reaction Ru(cymene)(chd)* + O* → Ru(chd)* + cyclo[C(CH(CH3)2)CH(O)CHC(CH3)CHCH]* on Ru(0001) precovered with 5.0 O per nm², 1.59 nm² cell, chd: 1,3-cyclohexadiene, cymene: p-cymene / harmonic transition-state theory on r²SCAN+rVV10//rev-vdW-DF2 (remark: the same calculation in rev-vdW-DF2 missed its lab check on clean surfaces' barriers; only an estimate, as no saddle converged; may be too fast, as any rise to the separated fragments isn't counted) / log10 of the forward rate constant in s⁻¹ (200 °C, per site at unit coverages): -4.8 / log10 of the forward rate constant in s⁻¹ (300 °C, per site at unit coverages): -1.8 / log10 of the forward rate constant in s⁻¹ (400 °C, per site at unit coverages): 0.3
elementary step HCOOH* → COOH* + H* on CO-covered Ir(211) with 9.1 preadsorbed CO per nm², 1.09 nm² cell / harmonic transition-state theory on r²SCAN+rVV10//rev-vdW-DF2 (remark: the same calculation in rev-vdW-DF2 missed its lab check on clean surfaces' barriers) / log10 of the forward rate constant in s⁻¹ (200 °C): 5.9 / log10 of the forward rate constant in s⁻¹ (300 °C): 7.1 / log10 of the forward rate constant in s⁻¹ (400 °C): 8.0 / log10 of the backward rate constant in s⁻¹ (300 °C, per site at unit coverages): 1.5
reaction Al(CH3CH(CH2)CH3)2(Cp)* → Al(CH3CH(CH2)CH3)(Cp)* + CH3CH(CH2)CH3* on Al-terminated D023-ZrAl3(110) / harmonic transition-state theory on RPBE//rev-vdW-DF2 (remark: the reactant is unbound in this method, so this means little) / log10 of the forward rate constant in s⁻¹ (200 °C): 12.7 / log10 of the forward rate constant in s⁻¹ (300 °C): 12.7 / log10 of the forward rate constant in s⁻¹ (400 °C): 12.6
reaction Ni(CH2CHCH)* → Ni* + CH2CHCH* on Ni/Si-terminated NiSi(010) (axes b < a < c) / harmonic transition-state theory on RPBE//rev-vdW-DF2 / log10 of the forward rate constant in s⁻¹ (200 °C): 4.5 / log10 of the forward rate constant in s⁻¹ (300 °C): 6.0 / log10 of the forward rate constant in s⁻¹ (400 °C): 7.0 / log10 of the backward rate constant in s⁻¹ (300 °C, per site at unit coverages): 6.7
CH₃OH* → CH₂OH* + H* on Al/Cu-terminated η2-CuAl(001) (axes b < c < a) / harmonic transition-state theory on RPBE//rev-vdW-DF2 / log10 of the forward rate constant in s⁻¹ (200 °C): -3.9 / log10 of the forward rate constant in s⁻¹ (300 °C): -1.2 / log10 of the forward rate constant in s⁻¹ (400 °C): 0.7 / log10 of the backward rate constant in s⁻¹ (300 °C, per site at unit coverages): -0.5 / log10 of the reaction probability per collision from the gas (300 °C): -13.8
scission of surface-bound NH₂NH into surface-bound NH₂ and NH on Rh(100) / harmonic transition-state theory on RPBE//rev-vdW-DF2 / log10 of the forward rate constant in s⁻¹ (200 °C): 9.0 / log10 of the forward rate constant in s⁻¹ (300 °C): 9.8 / log10 of the forward rate constant in s⁻¹ (400 °C): 10.4 / log10 of the backward rate constant in s⁻¹ (300 °C, per site at unit coverages): -4.8
reaction SiH₄* → SiH₃* + H* on Ru/Si-terminated CsCl-type RuSi(110) with 2.1 trimethylenemethane (tmm) per nm² preadsorbed, 0.97 nm² cell, tmm: trimethylenemethane / harmonic transition-state theory on rev-vdW-DF2 (remark: this method missed its lab check on clean surfaces' barriers; it may split as it lands) / log10 of the forward rate constant in s⁻¹ (200 °C): 10.4 / log10 of the forward rate constant in s⁻¹ (300 °C): 10.9 / log10 of the forward rate constant in s⁻¹ (400 °C): 11.3
decomposition of adsorbed Mo(acac)3 to adsorbed Mo(acac)2 and adsorbed acetylacetonate on the molybdenum (110) surface precovered with 9.1 hydrogen atoms per square nanometer, 1.75 nm² cell, acac: acetylacetonate / harmonic transition-state theory on r²SCAN+rVV10//rev-vdW-DF2 (remark: the same calculation in rev-vdW-DF2 missed its lab check on clean surfaces' barriers; may be too fast, as any rise to the separated fragments isn't counted) / log10 of the forward rate constant in s⁻¹ (200 °C): 8.0 / log10 of the forward rate constant in s⁻¹ (300 °C): 8.9 / log10 of the forward rate constant in s⁻¹ (400 °C): 9.5 / log10 of the reaction probability per collision from the gas (300 °C, if the layer doesn't block it): 0.0
dissociation of adsorbed Si₂Cl₆ into adsorbed SiCl₂SiCl₃ and Cl on the Si-terminated (111) surface of C54-phase TiSi₂ with 8.8 preadsorbed Si atoms per nm², 1.36 nm² cell / harmonic transition-state theory on r²SCAN+rVV10//rev-vdW-DF2 (remark: the same calculation in rev-vdW-DF2 missed its lab check on clean surfaces' barriers; DFT didn't follow the whole path) / log10 of the forward rate constant in s⁻¹ (200 °C): 6.3 / log10 of the forward rate constant in s⁻¹ (300 °C): 7.3 / log10 of the forward rate constant in s⁻¹ (400 °C): 8.0 / log10 of the backward rate constant in s⁻¹ (300 °C, per site at unit coverages): 0.7 / log10 of the reaction probability per collision from the gas (300 °C): -5.5
the reaction ScCp2Cl* → ScCpCl* + (Cp)* on Al/Sc-terminated Al3Sc(111) precovered with 6.9 CH3 per nm², 2.03 nm² cell / harmonic transition-state theory on r²SCAN+rVV10//rev-vdW-DF2 (remark: the same calculation in rev-vdW-DF2 missed its lab check on clean surfaces' barriers; the barrier may be far too high, as the path may not begin at the reactant's lowest pose; DFT didn't follow the whole path; may be too fast, as any rise to the separated fragments isn't counted) / log10 of the forward rate constant in s⁻¹ (200 °C): -7.3 / log10 of the forward rate constant in s⁻¹ (300 °C): -3.9 / log10 of the forward rate constant in s⁻¹ (400 °C): -1.5 / log10 of the reaction probability per collision from the gas (300 °C, if the layer doesn't block it): -14.9
dissociative step HfCl → Hf + Cl with all species adsorbed on Hf/N-terminated HfN(100) / harmonic transition-state theory on optB88-vdW//rev-vdW-DF2 (remark: the same calculation in rev-vdW-DF2 missed its lab check on barriers) / log10 of the forward rate constant in s⁻¹ (200 °C): 4.8 / log10 of the forward rate constant in s⁻¹ (300 °C): 6.2 / log10 of the forward rate constant in s⁻¹ (400 °C): 7.1 / log10 of the backward rate constant in s⁻¹ (300 °C, per site at unit coverages): 10.3
the reaction BH3* + Br* → BH2* + HBr* on W(110) / harmonic transition-state theory on rev-vdW-DF2 (remark: this method missed its lab check on barriers; a lower path, on which other bonds change too, may exist) / log10 of the forward rate constant in s⁻¹ (200 °C, per site at unit coverages): -14.3 / log10 of the forward rate constant in s⁻¹ (300 °C, per site at unit coverages): -9.3 / log10 of the forward rate constant in s⁻¹ (400 °C, per site at unit coverages): -5.8 / log10 of the backward rate constant in s⁻¹ (300 °C, per site at unit coverages): 8.2
reaction Mo(N(CH3)2)* → Mo(CH3NCH2)* + H* on Mo/Si-terminated tetragonal MoSi2(110) / harmonic transition-state theory on optB88-vdW//rev-vdW-DF2 (remark: the same calculation in rev-vdW-DF2 missed its lab check on barriers; the barrier may be too low, as DFT didn't follow the whole path) / log10 of the forward rate constant in s⁻¹ (200 °C): 6.9 / log10 of the forward rate constant in s⁻¹ (300 °C): 7.9 / log10 of the forward rate constant in s⁻¹ (400 °C): 8.7 / log10 of the backward rate constant in s⁻¹ (300 °C, per site at unit coverages): 10.5
SiH₄* → SiH₃* + H* step on CoSi₂(111) with Si termination and 4.0 Cp per nm² preadsorbed, 1.49 nm² cell / harmonic transition-state theory on rev-vdW-DF2 (remark: this method missed its lab check on clean surfaces' barriers; the layer has a lower arrangement that the search missed; the barrier may be too high, as the path starts above the reactants' lowest state; the saddle has no imaginary mode on a rigid slab; the layer rearranges into a higher form than its reference, and a lower one may exist; DFT didn't follow the whole path) / log10 of the forward rate constant in s⁻¹ (200 °C): 5.6 / log10 of the forward rate constant in s⁻¹ (300 °C): 6.5 / log10 of the forward rate constant in s⁻¹ (400 °C): 7.2 / log10 of the reaction probability per collision from the gas (300 °C, if the layer doesn't block it): -5.2
Al(N(CH₃)₂)3* -> Al(N(CH₃)₂)2* + N(CH₃)₂* on Al/Ni-terminated NiAl(110) with 3.0×10¹⁴ CH₂CHCH₂ cm⁻² preadsorbed, 1.64 nm² cell / harmonic transition-state theory on r²SCAN+rVV10//rev-vdW-DF2 (remark: the same calculation in rev-vdW-DF2 missed its lab check on clean surfaces' barriers; the layer rearranges into a higher form than its reference, and a lower one may exist; may be too fast, as any rise to the separated fragments isn't counted) / log10 of the forward rate constant in s⁻¹ (200 °C): 4.1 / log10 of the forward rate constant in s⁻¹ (300 °C): 5.8 / log10 of the forward rate constant in s⁻¹ (400 °C): 7.0 / log10 of the reaction probability per collision from the gas (300 °C, if the layer doesn't block it): -0.8
the reaction H2* + I* → HI* + H* on Al/Cu-terminated θ-CuAl2(101) / harmonic transition-state theory on r²SCAN+rVV10//rev-vdW-DF2 (remark: the same calculation in rev-vdW-DF2 missed its lab check on barriers) / log10 of the forward rate constant in s⁻¹ (200 °C, per site at unit coverages): -3.1 / log10 of the forward rate constant in s⁻¹ (300 °C, per site at unit coverages): -0.9 / log10 of the forward rate constant in s⁻¹ (400 °C, per site at unit coverages): 0.7 / log10 of the backward rate constant in s⁻¹ (300 °C, per site at unit coverages): 12.4
transfer of one hydrogen atom from CoH(PF₃)₄* to the surface, leaving Co(PF₃)₄*, on CoSi(100) (Co/Si-terminated, 5.1 preadsorbed CH₃/nm²), 1.56 nm² cell / harmonic transition-state theory on rev-vdW-DF2 (remark: this method missed its lab check on clean surfaces' barriers; it may split as it lands; the barrier may be too high, as the path starts above the reactants' lowest state; may be too fast, as any rise to the separated fragments isn't counted) / log10 of the forward rate constant in s⁻¹ (200 °C): 6.4 / log10 of the forward rate constant in s⁻¹ (300 °C): 7.4 / log10 of the forward rate constant in s⁻¹ (400 °C): 8.2
splitting of adsorbed CH₃CH₂CHC into adsorbed CH₃CHCHC and one hydrogen adatom on the silicon-terminated (210) face of HfSi (axis lengths b < c < a) / harmonic transition-state theory on r²SCAN+rVV10//rev-vdW-DF2 (remark: the same calculation in rev-vdW-DF2 missed its lab check on barriers) / log10 of the forward rate constant in s⁻¹ (200 °C): 8.4 / log10 of the forward rate constant in s⁻¹ (300 °C): 9.1 / log10 of the forward rate constant in s⁻¹ (400 °C): 9.6 / log10 of the backward rate constant in s⁻¹ (300 °C, per site at unit coverages): 8.5
NH₂(a) → NH(a) + H(a) on RuAl(110)-Al/Ru / harmonic transition-state theory on rev-vdW-DF2 (remark: this method missed its lab check on barriers) / log10 of the forward rate constant in s⁻¹ (200 °C): 7.2 / log10 of the forward rate constant in s⁻¹ (300 °C): 8.3 / log10 of the forward rate constant in s⁻¹ (400 °C): 9.0 / log10 of the backward rate constant in s⁻¹ (300 °C, per site at unit coverages): 2.1
Si₃H₈* → SiH₃SiH₂* + SiH₃* on TaSi₂(101̄2) with Si termination and a N(CH₃)₂ precoverage of 3.9 per nm², 1.53 nm² cell / harmonic transition-state theory on r²SCAN+rVV10//rev-vdW-DF2 (remark: the same calculation in rev-vdW-DF2 missed its lab check on clean surfaces' barriers; an adsorbed state may be short-lived; it may split as it lands; the surface itself rearranges; the layer rearranges into a higher form than its reference, and a lower one may exist; only an estimate, as no saddle converged) / log10 of the forward rate constant in s⁻¹ (200 °C): 1.2 / log10 of the forward rate constant in s⁻¹ (300 °C): 2.7 / log10 of the forward rate constant in s⁻¹ (400 °C): 3.7
Al(C₂H₅)₃(ads) → Al(C₂H₅)₂(ads) + C₂H₅(ads) on Al₃Ta(110) (Al termination, Cl precoverage 7.2 nm⁻²), 1.4 nm² cell / harmonic transition-state theory on RPBE//rev-vdW-DF2 (remark: the surface itself rearranges; the layer rearranges into a lower form than its reference; the barrier may be far too high, as the path may not begin at the reactant's lowest pose; counts from the reactant's rearranged layer; the top may be too high, as its layer is in a higher form than the reactant's; may include a further rebuilding of the surface; may be too fast, as any rise to the separated fragments isn't counted; the reactant is unbound in this method, so this means little) / log10 of the forward rate constant in s⁻¹ (200 °C): 5.0 / log10 of the forward rate constant in s⁻¹ (300 °C): 6.1 / log10 of the forward rate constant in s⁻¹ (400 °C): 6.9
reaction TaCp2(NH)* → TaCp2N* + H* on N-terminated ε-TaN(10-11) / harmonic transition-state theory on optB88-vdW//rev-vdW-DF2 (remark: the same calculation in rev-vdW-DF2 missed its lab check on barriers) / log10 of the forward rate constant in s⁻¹ (200 °C): -0.6 / log10 of the forward rate constant in s⁻¹ (300 °C): 1.9 / log10 of the forward rate constant in s⁻¹ (400 °C): 3.6
reaction Pt(CH3)3(Cp)* → Pt(CH3)3* + (Cp)* on Si-terminated PtSi(011) (axes b < a < c) precovered with 5.7 I per nm², 1.58 nm² cell / harmonic transition-state theory on rev-vdW-DF2 (remark: this method missed its lab check on clean surfaces' barriers; the surface itself rearranges; the layer rearranges into a higher form than its reference, and a lower one may exist; may be too fast, as any rise to the separated fragments isn't counted) / log10 of the forward rate constant in s⁻¹ (200 °C): 0.1 / log10 of the forward rate constant in s⁻¹ (300 °C): 2.1 / log10 of the forward rate constant in s⁻¹ (400 °C): 3.5 / log10 of the reaction probability per collision from the gas (300 °C, if the layer doesn't block it): -12.6